crystal; functional; nearest-neighbour Cu–Cu spacing (minimum) [Å]
Σ29 (520)[001] symmetric tilt grain boundary in fcc Cu; DFT (r2SCAN); 2.30